DFT results

Task: estimate the CCSD(T)//ωB97X-D3(BJ) result for the gas-phase dissociative ionization e⁻ + CrO2F → CrOF⁺ + O + 2 e⁻ (remark: not checked against measurements; some of this molecule's thresholds have a large triples correction; spin-contaminated).
Answer: thermochemical threshold energy at 0 K 14.12 eV

Task: estimate the B2GP-PLYP-D3(BJ)//ωB97X-D3(BJ) result for the gas-phase ion-pair formation e⁻ + RuMeF → RuMe⁺ + F⁻ + e⁻ (remark: not checked against measurements; a ground state's spin is unsure).
Answer: thermochemical threshold energy at 0 K 8.61 eV

Task: estimate the PBE0-D3(BJ)//ωB97X-D3(BJ) result for the gas-phase dissociative electron attachment e⁻ + Zr(MeCp)2Me → Zr(MeCp)2⁻ + CH3 (remark: not checked against measurements).
Answer: thermochemical threshold energy at 0 K 2.44 eV

Task: estimate the B2GP-PLYP-D3(BJ)//ωB97X-D3(BJ) result for H⁺ fragment ion production via e⁻ + TeH(SiH$_3$) → Te(SiH$_3$) + H⁺ + 2e⁻ in the gas phase (remark: not checked against measurements).
Answer: thermochemical threshold energy at 0 K 16.20 eV

Task: estimate the r2SCAN-D4//ωB97X-D3(BJ) result for the gas-phase dissociative ionization e⁻ + ZnMe(OCH2CF3) → Zn(OCH2CF3) + CH3⁺ + 2 e⁻ (remark: not checked against measurements).
Answer: thermochemical threshold energy at 0 K 13.18 eV

Q: What does r2SCAN-D4//ωB97X-D3(BJ) give for SH⁻ formation from Bi(SH)$_3$ by gas-phase DEA with loss of neutral Bi(SH)$_2$ (remark: not checked against measurements)?
A: The thermochemical threshold energy at 0 K is 0.07 eV.

Task: estimate the ωB97M-V//ωB97X-D3(BJ) result for the gas-phase dissociative ionization e⁻ + AlH2(NEtMe) → AlH2⁺ + NEtMe + 2 e⁻ (remark: not checked against measurements).
Answer: thermochemical threshold energy at 0 K 11.04 eV

Q: What does CCSD(T)//ωB97X-D3(BJ) give for the gas-phase ion-pair formation e⁻ + SiH(OMe) → SiH⁻ + OCH3⁺ (rearranged) + e⁻ (remark: not checked against measurements)?
A: The thermochemical threshold energy at 0 K is 10.57 eV.

Task: estimate the ωB97M-V//ωB97X-D3(BJ) result for the gas-phase ion-pair formation e⁻ + LaMe → La⁺ + CH3⁻ + e⁻ (remark: not checked against measurements; an atom's spin-orbit lowering may be too small).
Answer: thermochemical threshold energy at 0 K 8.11 eV

Task: estimate the r2SCAN-D4//ωB97X-D3(BJ) result for the gas-phase EI fragmentation pathway Mo(CO)5(PF3) + e⁻ → [Mo(CO)4(PF3)]⁺ + CO + 2e⁻ (remark: not checked against measurements).
Answer: thermochemical threshold energy at 0 K 10.25 eV

Q: What does B2GP-PLYP-D3(BJ)//ωB97X-D3(BJ) give for the gas-phase ion-pair formation e⁻ + SnMeBr3 → SnBr3⁻ + CH3⁺ + e⁻ (remark: not checked against measurements)?
A: The thermochemical threshold energy at 0 K is 8.45 eV.

Task: estimate the r2SCAN-D4//ωB97X-D3(BJ) result for e + Zr(SiH$_3$)Cl$_3$ → SiH$_3$ + ZrCl$_3$+ + 2e (dissociative ionization, gas phase) (remark: not checked against measurements).
Answer: thermochemical threshold energy at 0 K 10.00 eV

Task: estimate the r2SCAN-D4//ωB97X-D3(BJ) result for the gas-phase ion-pair formation e⁻ + SbMe2(NHMe) → SbMe2⁻ + NHMe⁺ (rearranged) + e⁻ (remark: not checked against measurements).
Answer: thermochemical threshold energy at 0 K 7.69 eV

Q: What does r2SCAN-D4//ωB97X-D3(BJ) give for the polar dissociation of gaseous AlH(NiPr$_2$) under electron impact (negative ion: AlH⁻, positive ion: rearranged NiPr$_2$⁺) (remark: not checked against measurements)?
A: The thermochemical threshold energy at 0 K is 7.38 eV.

Q: What does B2GP-PLYP-D3(BJ)//ωB97X-D3(BJ) give for the gas-phase dissociative electron attachment e⁻ + InMe(NMe2)2 → In(NMe2)2 + CH3⁻ (remark: not checked against measurements)?
A: The thermochemical threshold energy at 0 K is 2.64 eV.

Task: estimate the r2SCAN-D4//ωB97X-D3(BJ) result for dissociative electron attachment to gas-phase ReO$_2$Br yielding Br⁻ and ReO$_2$ (remark: not checked against measurements).
Answer: thermochemical threshold energy at 0 K 0.88 eV

Task: estimate the ωB97M-V//ωB97X-D3(BJ) result for the gas-phase dissociative ionization e⁻ + VCl3(NMe2) → VCl3 + NMe2⁺ + 2 e⁻ (remark: not checked against measurements; a ground state's spin is unsure; the ion is taken intact, though it has a lower isomer).
Answer: thermochemical threshold energy at 0 K 11.36 eV

Q: What does ωB97M-V//ωB97X-D3(BJ) give for F⁺ fragment ion production via e⁻ + C$_2$F$_2$ → C$_2$F + F⁺ + 2e⁻ in the gas phase (parent molecule: difluoroacetylene)?
A: The thermochemical threshold energy at 0 K is 22.78 eV.

Q: What does PBE0-D3(BJ)//ωB97X-D3(BJ) give for the gas-phase dissociative electron attachment e⁻ + iPr-amd → (CH3)2CHNC(CH3)NC(CH3)2 + H⁻ (parent molecule: the neutral radical of the N,N'-diisopropylacetamidinato ligand) (remark: not checked against measurements)?
A: The thermochemical threshold energy at 0 K is 0.80 eV.

Task: estimate the PBE0-D3(BJ)//ωB97X-D3(BJ) result for the electron-induced heterolytic cleavage FeBr(CO)$_2$ → Fe(CO)$_2$⁺ + Br⁻ in the gas phase (remark: not checked against measurements; a ground state's spin is unsure).
Answer: thermochemical threshold energy at 0 K 6.84 eV

Task: estimate the r2SCAN-D4//ωB97X-D3(BJ) result for dissociative electron attachment to gas-phase PCl$_5$ yielding Cl⁻ and PCl$_4$ (remark: not checked against measurements).
Answer: thermochemical threshold energy at 0 K -1.36 eV

Q: What does r2SCAN-D4//ωB97X-D3(BJ) give for the gas-phase dissociative ionization e⁻ + InMe2Br → InMe2⁺ + Br + 2 e⁻ (remark: not checked against measurements)?
A: The thermochemical threshold energy at 0 K is 9.70 eV.

Q: What does r2SCAN-D4//ωB97X-D3(BJ) give for Cl⁺ fragment ion production via e⁻ + ReOCl → ReO + Cl⁺ + 2e⁻ in the gas phase (remark: not checked against measurements; a ground state's spin is unsure; lacks the spin-orbit correction)?
A: The thermochemical threshold energy at 0 K is 17.88 eV.

Task: estimate the ωB97M-V//ωB97X-D3(BJ) result for the gas-phase dissociative electron attachment e⁻ + Hdmpd → CH3C(CH)CH3 + CH3CCH2⁻ (parent molecule: 2,4-dimethyl-1,3-pentadiene) (remark: not checked against measurements).
Answer: thermochemical threshold energy at 0 K 4.07 eV

Q: What does r2SCAN-D4//ωB97X-D3(BJ) give for the gas-phase ion-pair formation e⁻ + SiCl(NMe2)3 → Si(NMe2)3⁺ + Cl⁻ + e⁻ (remark: not checked against measurements)?
A: The thermochemical threshold energy at 0 K is 6.39 eV.

Q: What does PBE0-D3(BJ)//ωB97X-D3(BJ) give for the gas-phase dissociative ionization e⁻ + TaF3Cl → TaF2Cl + F⁺ + 2 e⁻ (remark: not checked against measurements)?
A: The thermochemical threshold energy at 0 K is 23.19 eV.

Q: What does CCSD(T)//ωB97X-D3(BJ) give for O⁺ fragment ion production via e⁻ + OsOF$_3$ → OsF$_3$ + O⁺ + 2e⁻ in the gas phase (remark: not checked against measurements; some of this molecule's thresholds have a large triples correction)?
A: The thermochemical threshold energy at 0 K is 18.94 eV.

Q: What does B2GP-PLYP-D3(BJ)//ωB97X-D3(BJ) give for the gas-phase ion-pair formation e⁻ + MoO2(acac)2 → MoO2(acac)⁺ + acac⁻ + e⁻ (acac: acetylacetonato) (remark: not checked against measurements)?
A: The thermochemical threshold energy at 0 K is 7.65 eV.

Q: What does CCSD(T)//ωB97X-D3(BJ) give for dissociative electron attachment to gas-phase TiF$_3$Cl yielding F⁻ and TiF$_2$Cl (remark: not checked against measurements; some of this molecule's thresholds have a large triples correction)?
A: The thermochemical threshold energy at 0 K is 2.32 eV.

Q: What does PBE0-D3(BJ)//ωB97X-D3(BJ) give for the gas-phase dissociative ionization e⁻ + SiMe2(NC4H8) → SiMe(NC4H8) + CH3⁺ + 2 e⁻ (ligand: pyrrolidino) (remark: not checked against measurements)?
A: The thermochemical threshold energy at 0 K is 12.16 eV.

Q: What does r2SCAN-D4//ωB97X-D3(BJ) give for the gas-phase dissociative ionization e⁻ + SiH3(SiMe3) → SiH2(SiMe3) + H⁺ + 2 e⁻ (remark: not checked against measurements)?
A: The thermochemical threshold energy at 0 K is 17.17 eV.

Task: estimate the B2GP-PLYP-D3(BJ)//ωB97X-D3(BJ) result for gas-phase dissociative attachment (e + GeF(NH$_2$)$_2$ → NH$_2$ + GeF(NH$_2$)⁻) (remark: not checked against measurements).
Answer: thermochemical threshold energy at 0 K 1.27 eV